In$_{5}$NP$_{3}$As (0 1 0) surface in Cm, slab thickness = 8.1 Å by DFT-HSE06 -> calculated band gap E$_{g}$ 1.71 eV
Co6HfSi4 in P-6m2 by AM05 -> calculated band gap E$_{g}$ 0.00 eV
ordered LaAs$_{0.5}$Sb$_{0.5}$ in P4/mmm by DFT-r2SCAN -> calculated band gap E$_{g}$ 0.00 eV
PbSnPo$_{2}$ (11$\bar{2}$0) surface in R$\bar{3}$m, slab thickness = 9.2 Å by DFT-HSE06 -> calculated band gap E$_{g}$ 0.76 eV
intermetallic Ti$_{4}$CuBi$_{2}$ (1 0 0) surface in I4/mcm, slab thickness = 10.5 Å by HISS -> calculated band gap E$_{g}$ 0.00 eV
CaAl$_{2}$Se$_{4}$ (calcium aluminum selenide) in I422, (1 0 0) slab, slab thickness = 14.9 Å by HISS -> calculated band gap E$_{g}$ 4.13 eV
intermetallic ZrCo$_{2}$Ni$_{4}$ (1 0 1) surface in I4/mmm, slab thickness = 11.0 Å by PBEsol+DMFT -> calculated band gap E$_{g}$ 0.00 eV
intermetallic ScTi$_{2}$Ru$_{3}$ (1 0 1) surface in P4/mmm, slab thickness = 11.7 Å by mBEEF -> calculated band gap E$_{g}$ 0.00 eV